First-principles data

* monoclinic Ge2Si [C2/m]: Tersoff (force field) volume 21.7 Å³/atom
* RuPb2TaO6 [Fm-3m]: DFT (PBE) volume 13.1 Å³/atom
* rhombohedral Fe13Rh6Pd7 [R-3]: DFT (PBE) volume 13.7 Å³/atom
* Sn2GeSiO8 [Pm], +1.5% biaxial strain in the (001) plane: SevenNet-0+D3(BJ) (machine-learned potential) volume 10.7 Å³/atom
* Mn2ZrTiO6 [R3], +3.6% biaxial strain in the (0001) plane: MACE-MPA-0 (machine-learned potential) (remark: not the ground state) volume 12.7 Å³/atom
* ZrSi5N8 [I-4], -1.5% biaxial strain in the (001) plane: PET-OMAD-S (machine-learned potential) volume 10.4 Å³/atom
* rhombohedral BiInAsSb [R3m]: DFT (PBE) volume 28.6 Å³/atom
* hexagonal Pt2Si3 [P6_3/mmc], -1% uniaxial strain along [1-100]: PET-OMat-S (machine-learned potential) volume 16.3 Å³/atom
* tetragonal ScSn2VO6 [P4/mmm]: PET-OMat-S (machine-learned potential) volume 12.8 Å³/atom
* orthorhombic Rb2TaNbO6 [Pmm2]: DFT (r2SCAN) volume 13.5 Å³/atom
* Nb2CAs MAX phase, -1.2% biaxial strain in the (0001) plane: DFT (PBEsol) volume 13.9 Å³/atom
* cubic Mg4TeO7 [F-43m]: DFT (PBEsol) volume 13.2 Å³/atom